ωB97X-D3(BJ) predicts that the reactant complex of the gas-phase ligand exchange Al(CH3CH(CH3)O)(CH3)2 + SiH3N(CH3)2 → Al(CH3CH(CH3)O)(N(CH3)2)(CH3) + SiH3CH3 (2S+1 = 1) has a r_Al–C (bond cleaved in the reaction) of 1.96 Å, a Mayer bond order for the aluminum–carbon bond that undergoes cleavage in the reaction of 1.14, a r_Si–N (bond cleaved in the reaction) of 1.86 Å, a Mayer bond order for the silicon–nitrogen bond that undergoes cleavage in the reaction of 0.79, an Al–N distance (bond formed in the reaction) of 1.98 Å and an Al-N MBO (bond formed on reaction) of 0.57.